Formula & System & Method & Remark & ν$_{min}$(O) (lowest of 3 modes, fixed host) [cm-1] & O vibrational frequency (second highest of three modes, frozen lattice) [cm-1] & Highest of the three vibrational frequencies of O (host atoms fixed) [cm-1] \\
\hline
atomic O on the Ni-terminated δ-Ni2Si(100) surface & axes b < a < c, the most weakly bound atom of an adsorbed layer of 5.7 O atoms/nm² (3 per cell), with the others left on the surface, most stable site & rev-vdW-DF2 & metastable, as a structure with a displaced host atom lies lower & 134 & 422 & 719 \\
subsurface interstitial O under the Si-terminated tetragonal WSi2(112) surface & the most weakly bound atom of an adsorbed layer of 9.7 O atoms/nm² (8 per cell), with the others left on the surface, most stable site 2.15 to 4.3 Å deep & rev-vdW-DF2 & the layer reconstructs the surface, and other reconstructions may be lower & 275 & 423 & 707 \\